Simulation summary

Calculations on a Ga atom (bonded to 4 O; 3.97 Å from the defect) at an O vacancy (charge +2; the missing O was bonded to 1 In and 2 Ga; nearest metals Ga at 2.5 Å, In at 2.7 Å, In at 3.4 Å, Ga at 3.6 Å and Ga at 3.7 Å) in amorphous In-Ga oxide (In:Ga = 1:5) with HSE06 on r2SCAN geometries (remark: such values missed their lab check; a learned potential made the glass; includes a lasting rearrangement of the glass) yield a quadrupole coupling C_Q of ⁷¹Ga of 8.7 MHz.